Simulation summary

Crystal & Symmetry & Case & expt. & Theory & Remark & Result \\
\hline
MnPtCuAl & - & film with its surfaces parallel to the (110) planes, thickness ≈ 11 Å, In substituted for the outermost Al & - & vdW-DF-cx & - & N(E) within ~0.2 eV of E$_{F}$ 0.469 states/eV per atom; spin polarization near the Fermi level -17.14 %; maximum local spin moment 3.847 μB \\
Mo$_{4}$AlS$_{8}$(0 0 1) & I$\bar{4}$m2, #119 & 9.7 Å slab & - & LDA & doubtful: it includes the strain energy of another functional's geometry & γ$_{surf}$ 0.70 J m-2 \\
Ni$_{4}$PdAl$_{3}$ & P4/mmm, #123 & - & - & r²SCAN & - & volume per atom 12.0 Å³/atom \\
InAlP$_{2}$ & Pmm2, #25 & O$_{\mathrm{i}}$ (q = 0), 24-atom simulation cell, with respect to the elemental phases & - & r²SCAN & - & formation energy E$_{f}$ -2.12 eV \\
HfAuN(1 0 0) & Pmmn, #59 & 9.2 Å slab & - & r²SCAN+SOC & - & γ$_{surf}$ 1.72 J m-2 \\
Hf$_{2}$Se$_{3}$(0 1 0) & C2/c, #15 & 11.1 Å slab & - & r²SCAN & - & mean nearest-neighbour distance 2.573 angstrom; geometric slab thickness excluding atomic radii 9.765 angstrom; shortest interatomic distance d$_{min}$ 2.475 angstrom \\
AuSbS2 & P-1 & - & - & r²SCAN+SOC & - & orientationally averaged effective hole mass (harmonic average) 0.498 m_e \\
CrFeSi(1 1 0) & F$\bar{4}$3m, #216 & 13.1 Å slab & - & GGA-PBEsol & - & γ$_{surf}$ 3.03 J m-2 \\
BaIrPtO$_{6}$(11$\bar{2}$0) & P312, #149 & 10.6 Å slab & - & r²SCAN & - & γ$_{surf}$ 1.10 J m-2 \\
HfPdCu(1 1 0) & I4mm, #107 & 11.9 Å slab & - & HSE06 & - & work function φ 4.38 eV \\
Pd8Sn & I4/mmm & - & - & vdW-DF-C09 & - & volume per atom 15.1 Å³/atom \\
hexagonal Gd$_{2}$O$_{3}$ & P$\bar{3}$m1, #164 & - & Gd2O3 (bixbyite, Ia-3): band gap 5.3 eV & HSE06 & - & theoretical max. energy gap near E$_{F}$ 5.314 eV; theoretical highest occupied to lowest unoccupied eigenvalue gap 5.314 eV; maximum local spin moment 6.844 μB \\
BiAt & C2/m, #12 & - & - & r²SCAN+D3(BJ) & - & lattice parameter along the a axis 15.19 angstrom; b-axis lattice constant 4.418 angstrom; lattice constant c 10.81 angstrom \\
Rh$_{3}$Cu(11$\bar{2}$0) & R$\bar{3}$m, #166 & 5.3 Å slab & - & r²SCAN+SOC & - & N(E) within ~0.2 eV of E$_{F}$ 1.762 states/eV per atom \\
Ti5CuSb2 & I4/mcm & - & - & GGA-PBEsol & - & N(E) within ~0.4 eV of E$_{F}$ 1.167 states/eV per atom \\
Sn3Ge8Si & P3m1 & As substituting for Ge (site 4 of 8), 1 in 24 & - & LDA & doubtful: it includes the strain energy of another functional's geometry & ΔE$_{sub}$ 0.05 eV \\
W$_{3}$Mo & I4/mmm, #139 & - & - & r²SCAN+SOC & - & N(E) within ~0.4 eV of E$_{F}$ 0.445 states/eV per atom \\
CrFeSb4 & P2/m & (110) surface, 11.1 Å film & - & PBEsol+DMFT & - & largest paramagnetic-state d-shell local moment at long times 4.008 μB; max. d-shell μ$_{inst}$ 4.137 μB \\
Sc$_{3}$Sb$_{2}$S(11$\bar{2}$0) & P$\bar{3}$m1, #164 & 5.9 Å slab & - & HSE06 & - & work function φ 3.92 eV \\
SrCa$_{3}$Pt$_{2}$Cu$_{2}$Al$_{8}$ & Cm, #8 & - & - & GGA-PBEsol & - & formation energy from the elements -0.58 eV per atom \\
HfSnSe$_{2}$Te$_{2}$ & P3m1, #156 & Cl$_{\mathrm{Te}}$ (next to 3 Sn), 1-in-8 replacement & - & rev-vdW-DF2 & - & N(E) within ~0.4 eV of E$_{F}$ 0.300 states/eV per atom \\
In5GaSe3S3 & Cm & sheet, 1 layer & - & r²SCAN+D3(BJ)-ATM & - & theoretical smallest valence-to-conduction band gap at the same k-point 2.148 eV \\
WPt3Ni & C2/c & (110) surface, 8.4 Å film & - & HISS & - & work function φ 5.17 eV \\
Ga$_{5}$Al$_{3}$Sb$_{8}$ & Cm, #8 & Sb$_{\mathrm{Ga}}$ (q = 0) (site 3 of 5), 48-atom simulation cell, with respect to the elemental phases & - & r²SCAN & - & formation energy E$_{f}$ 2.09 eV \\
CdZnSSe & Pmn21 & (100) surface, 4.0 Å film & - & HSE06 & - & valence band maximum below the vacuum level 6.73 eV \\
Pd$_{8}$NiPt$_{3}$ & P1, #1 & - & - & SevenNet-l3i5 (machine-learned potential) & - & Debye temperature Θ$_{D}$ from the average sound velocity 264.6 K \\
YZn$_{2}$Ge$_{2}$(0 0 1) & Cmcm, #63 & 7.9 Å slab & - & HSEsol & - & N(E) within ~0.2 eV of E$_{F}$ 0.302 states/eV per atom \\
LaAg$_{2}$Si$_{2}$ & I4/mmm, #139 & Ga$_{\mathrm{Si}}$, 1-in-10 replacement & - & HISS & - & N(E) within ~0.4 eV of E$_{F}$ 0.226 states/eV per atom \\
FePd$_{5}$ & - & film with its surfaces parallel to the (010) planes, thickness ≈ 11 Å, Pt substituted for the outermost Pd & - & HSE03 & - & magnetic moment per atom 0.89 μ_B/atom \\
Sr$_{8}$Cd$_{2}$In$_{2}$SnSi$_{3}$ & Fmm2, #42 & - & - & PET-OMAD-S (machine-learned potential) & - & volume per atom 31.5 Å³/atom \\
TiTe$_{2}$ & P6$_{3}$mc, #186 & As$_{\mathrm{Te}}$ (site 1 of 2), 1-in-16 replacement & - & r²SCAN+D3(BJ) & - & ΔE$_{sub}$ 0.75 eV \\
Nb$_{3}$Mo$_{3}$PtAl & R3, #146 & - & - & BEEF-vdW & - & N(E) within ~0.4 eV of E$_{F}$ 1.075 states/eV per atom \\